DFT results

r2SCAN+U run on manganese aluminum titanium oxide MnAl2TiO6 in R3, at 300 K finished: κ_lat = 10 W m⁻¹ K⁻¹, lattice thermal conductivity κ_pure of isotopically pure material = 10 W m⁻¹ K⁻¹, lattice thermal conductivity κ_L for 100 nm grains = 5.9 W m⁻¹ K⁻¹, phononic thermal diffusivity = 3.3 mm²/s, constant-volume heat capacity = 3.08 MJ/(m³ K), mode-heat-capacity-weighted average anharmonic linewidth as a percentage of frequency = 1.7